V2TaMgO6 (P1); HSE; size of the largest magnetic moment inside any vanadium atomic sphere 2.08 μB
WV2SnO8 (Cmmm); HSE; size of the largest magnetic moment inside any vanadium atomic sphere 1.53 μB
Ca2N2At (C2/c); HSE; size of the largest magnetic moment inside any nitrogen atomic sphere 0.16 μB
CuZn2F6 (P42/mnm); HSE; size of the largest magnetic moment inside any copper atomic sphere 0.84 μB
CuMg14NiO16 (P4/mmm); HSE; size of the largest magnetic moment inside any nickel atomic sphere 1.69 μB; size of the largest magnetic moment inside any copper atomic sphere 0.75 μB
LaB12H12 (P31c); HSE; size of the largest magnetic moment inside any lanthanum atomic sphere 0.27 μB
HgCrAsO6 (P312); HSE; size of the largest magnetic moment inside any chromium atomic sphere 1.01 μB
Nb8Li7O24 (P1); HSE; size of the largest magnetic moment inside any oxygen atomic sphere 0.72 μB
NbK6As4 (P63mc); HSE; size of the largest magnetic moment inside any arsenic atomic sphere 0.16 μB; size of the largest magnetic moment inside any niobium atomic sphere 0.13 μB
SrUTaO6 (P-31c); HSE; size of the largest magnetic moment inside any uranium atomic sphere 0.89 μB
HgCuBaF6 (C2); HSE; size of the largest magnetic moment inside any copper atomic sphere 0.81 μB
KPa2S3 (P63/mmc); HSE; size of the largest magnetic moment inside any protactinium atomic sphere 0.10 μB
MnBi12O20 (C2); HSE; size of the largest magnetic moment inside any manganese atomic sphere 2.39 μB
Na3Ba(O2)4 (I4/mmm); HSE; size of the largest magnetic moment inside any oxygen atomic sphere 0.26 μB
PtAg3Br6F2 (C2/m); HSE; size of the largest magnetic moment inside any silver atomic sphere 0.32 μB
AcCrGeO6 (P-31c); HSE; size of the largest magnetic moment inside any chromium atomic sphere 1.00 μB